bare C54-TiSi2(001), reaction Ru(acac)3 → C15H20O6Ru* + H* (by C-H scission; Ru(acac)3 = tris(acetylacetonato)ruthenium), 1.57 nm² cell by rev-vdW-DF2//r2SCAN+rVV10 (remark: not checked against measurements; other bonds change too; the slab has a lower form) => ΔE, separated reactants → adsorbed products -5.44 eV
clean (111) surface of platinum, reaction MoO2Cl2 → MoO2Cl* + Cl* at a full inhibitor layer of pyridine (bound by pyridine → C5H4N* + ½ H2; 4.2 per nm²), lateral cell area: 1.67 nm² by r2SCAN+rVV10 (remark: not checked against measurements; the inhibitors move aside, over an unknown barrier) => ΔE, separated reactants → adsorbed products -0.92 eV